First-principles data

With PET-OMat-S (machine-learned potential), we obtain for the (11-20) face of ordered Cd0.4Zn0.6S0.6Te0.4 [R3m] (8.4 Å film) a specific surface energy of 0.12 J/m2.
Calculations on the (001) surface of MnP-type PtGe [Pnma] (12.2 Å film) with GGA-PBE yield a specific surface energy of 1.12 J/m2.
Calculations on the (11-20) face of MoRu [P-6m2] (4.2 Å film) with PET-OMat-S (machine-learned potential) yield a specific surface energy of 2.50 J/m2.
Calculations on the (11-20) face of C2SiZr [P6_3mc] (6.6 Å film) with MACE-MPA-0 (machine-learned potential) yield a specific surface energy of 0.81 J/m2.